{"formula": "Hf0.5Zr0.5O2 in the polar orthorhombic phase (space group Pca2_1, No. 29) with uncompensated V_O on 3.12% of O sites", "case": "(001) film at -2% biaxial strain, one quasi-random Hf16Zr16O62 cell, single domain, axis 1 the long one and 3 along the polarization as counted from fluorite", "xc": "PBEsol", "remark": "not checked against measurements", "elastic constant C44 [GPa]": 88, "elastic constant C55 [GPa]": 98, "elastic constant C66 [GPa]": 144}